Calculated properties

## amorphous Al2O3 surface at a coverage of 7.2 OH per nm², surface Al atom (bonded to 4 O; 3.0 Å below the adsorbate-free surface's top heavy atom) beside reacted Hf(NEtMe)4 (turned into C12H33HfN4 (with H from the slab, on O)), adsorption density 0.45 nm⁻²
HSE06 ΔSCF on r²SCAN+rVV10 geometries results
remark: its lab check passed, but had no case like this; one small patch, and a learned potential made the glass; the surface is metastable, as it has a lower form; its calibration, in a metal, may not carry over; other products may be lower
Al 2p3/2 XPS peak position on a binding-energy scale zeroed at the adsorbate-free surface's vacuum level and calibrated with one measured line: 79.27 eV